Simulation summary

## RuNi (space group P3m1, no. 156)
HISS results
density of states within about 0.2 eV of the Fermi energy: 0.582 states/eV per atom

## SrLa4 (space group I4/mmm), (110) surface, 7.8 Å film
DFT-HSE06 results
remark: doubtful
density of states within about 0.2 eV of the Fermi energy: 1.233 states/eV per atom

## (110)-oriented PdAu$_{4}$Ag$_{4}$ surface (space group I4/mmm, no. 139), 12.2 Å thick
DFT-PBEsol results
density of states within about 0.2 eV of the Fermi energy: 0.262 states/eV per atom

## In$_{2}$Al (space group C2/c, no. 15)
r2SCAN+D3(BJ)-ATM+SOC results
density of states within about 0.2 eV of the Fermi energy: 0.410 states/eV per atom

## Hf$_{2}$TaSSe$_{5}$ (space group Cm, no. 8), sheet, layer count 1
DFT (LDA) results
density of states within about 0.2 eV of the Fermi energy: 0.329 states/eV per atom

## (101)-oriented MnCo$_{4}$ surface (space group I4/m, no. 87), 8.7 Å thick
DFT-HSE06 results
density of states within about 0.2 eV of the Fermi energy: 0.163 states/eV per atom
near-E$_{F}$ spin polarization: 42.16 %
largest single-site spin moment (m$_{max}$): 3.927 μB

## Sn$_{3}$CuO$_{4}$ (space group Amm2, no. 38), sheet, layer count 1
r2SCAN+SOC results
density of states within about 0.2 eV of the Fermi energy: 0.092 states/eV per atom

## Rh2In2Sn, (10-10) film, about 8 Å thick (on the ordered crystal's own axes), with Ga for the outermost In
optB88-vdW results
density of states within about 0.2 eV of the Fermi energy: 0.516 states/eV per atom

## Ba$_{2}$IrO$_{4}$ (space group I4/mmm, no. 139)
r2SCAN+rVV10 results
density of states within about 0.2 eV of the Fermi energy: 0.517 states/eV per atom

## CdSn$_{3}$Te$_{4}$ (space group P4/mmm, no. 123)
DFT-HSE06 results
density of states within about 0.2 eV of the Fermi energy: 0.098 states/eV per atom

## Ti6In2N (space group P-3m1), (10-10) surface, 15.3 Å film
DFT (LDA) results
density of states within about 0.2 eV of the Fermi energy: 1.415 states/eV per atom

## Pd2AgSn2 (space group P-3m1), (10-10) surface, 7.8 Å film
DFT (LDA) results
density of states within about 0.2 eV of the Fermi energy: 0.394 states/eV per atom

## CrRh$_{3}$, (100) film, ≈8 Å thick, Cr → Pt substitution at the outermost Cr sites
MS1 results
density of states within about 0.2 eV of the Fermi energy: 1.254 states/eV per atom

## In4Bi (space group C2/m), (001) surface, 5.5 Å film
DFT-HSE06 results
remark: doubtful
density of states within about 0.2 eV of the Fermi energy: 0.360 states/eV per atom

## MoMn$_{2}$Ga (space group Fm$\bar{3}$m, no. 225)
BEEF-vdW results
remark: doubtful
density of states within about 0.2 eV of the Fermi energy: 0.780 states/eV per atom
avg. Fermi velocity v$_{F}$: 2.300 10⁵ m/s
near-E$_{F}$ spin polarization: 4.34 %
largest single-site spin moment (m$_{max}$): 2.950 μB

## (100)-oriented Nb$_{2}$Rh surface (space group I4/mcm, no. 140), 6.2 Å thick
DFT-HSE06 results
density of states within about 0.2 eV of the Fermi energy: 0.875 states/eV per atom

## Hf2IrSi2 (space group Immm), (100) surface, 7.5 Å film
DFT-PBEsol results
density of states within about 0.2 eV of the Fermi energy: 0.715 states/eV per atom

## LaRhAl$_{2}$, (001) film, roughly 11 angstroms thick, using the ordered phase's crystallographic axes, outermost aluminum atoms replaced by gallium
DFT-r2SCAN results
density of states within about 0.2 eV of the Fermi energy: 0.637 states/eV per atom

## Sc$_{3}$Ru$_{2}$Au (space group P4/mmm, no. 123)
optB88-vdW results
density of states within about 0.2 eV of the Fermi energy: 0.415 states/eV per atom

## Ti2WRu (space group P4/mmm), (110) surface, 6.5 Å film
DFT-r2SCAN results
density of states within about 0.2 eV of the Fermi energy: 1.383 states/eV per atom

## Au5Cu4, (001) film, about 7 Å thick, with Li for the outermost Au
DFT-PBEsol results
remark: doubtful
density of states within about 0.2 eV of the Fermi energy: 0.297 states/eV per atom

## TiCoSn (space group Pnma), (010) surface, 8.1 Å film
DFT-PBEsol results
density of states within about 0.2 eV of the Fermi energy: 0.982 states/eV per atom

## (100)-oriented W$_{2}$IrRh surface (space group I4/mmm, no. 139), 7.7 Å thick
DFT-PBEsol results
density of states within about 0.2 eV of the Fermi energy: 0.956 states/eV per atom

## (001)-oriented MnAlSi surface (space group P4/nmm, no. 129), 11.4 Å thick
DFT-HSE06 results
density of states within about 0.2 eV of the Fermi energy: 0.267 states/eV per atom
near-E$_{F}$ spin polarization: -6.36 %
largest single-site spin moment (m$_{max}$): 3.359 μB